Calculated properties

With r²SCAN, we obtain for an O atom (neighbours Zn at 1.99 Å (which has 4 O), In at 2.17 Å (6 O), In at 2.25 Å (6 O), In at 2.27 Å (6 O); 2.47 Å from the defect) at interstitial H (charge 0; as H on metal; nearest metals Zn at 1.8 Å, Zn at 1.9 Å, In at 2.5 Å, Ga at 2.8 Å and Zn at 3.4 Å) in amorphous InGaZnO4 (cooled at 3 K/ps) (remark: a learned potential made the glass; the structure isn't a minimum in HSE06; this form is never the stable one in HSE06) a s-projected atomic spin population (PAW sphere) of 0.003 electrons and an atomic p spin population (PAW sphere) of 0.069 electrons.
Calculations on acetylacetone (enol) adsorbed on bare Si(100), with buckled dimers (p(2×2)) (coverage 0.85 per nm², intact) with ωB97M-V//r²SCAN+rVV10 (remark: the same calculation in r2SCAN+rVV10 missed its lab check; at best metastable, as a reacted form is lower in r2SCAN+rVV10) yield an E_ads (negative for stable adsorption) of -2.89 eV.
With RPBE//rev-vdW-DF2, we obtain for CH3C(CH2)OH on the (10-15) surface of ruthenium (remark: the same calculation in rev-vdW-DF2 missed its lab check on binding energies) an adsorption free energy in the harmonic approximation at 200 °C and 10 Pa of 0.46 eV, an adsorption free energy in the harmonic approximation at 300 °C and 10 Pa of 0.73 eV and an adsorption free energy in the harmonic approximation at 400 °C and 10 Pa of 0.99 eV.
Calculations on a free-standing (100) film of 6 cation layers cut from polar orthorhombic (Pca21) HfO2 (polar axis c, with 2 NH3 taken up on each face per 25 Å² cell) with HSE06 on r²SCAN+rVV10 geometries (remark: this method missed its lab check; it may have no barrier to the lower form; sensitive to the arrangement of H; only metastable; the k-mesh can miss a band edge) yield an ionization energy from the bulk VBM averaged over both surfaces of 5.40 eV.
With r²SCAN+rVV10, we obtain for adsorbed ZrBr4 on alpha-cristobalite SiO2(101), 4.9 single SiOH/nm² (coverage 0.61 per nm², intact) (remark: this method missed its lab check) an E_ads (negative for stable adsorption) of -1.10 eV.